Computed values

organosilica glass (SiCOH) with Si:CH3 = 3:1 (model composition Si30C10O55H30), reaction Si-O + CH3OH → Si-OCH3 + H-O of one molecule with one Si-O bond, single typical site: bond length 1.64 Å, Si under attack with 3 O and 1 C neighbors, departing O with 2 Si neighbors and a bond angle of 132° / r2SCAN on r2SCAN+rVV10 geometries (remark: not checked against measurements; the glass is a bond-switching model) / energy of the molecule beside the bond before it reacts (relative to the free gas and the empty glass): -0.21 eV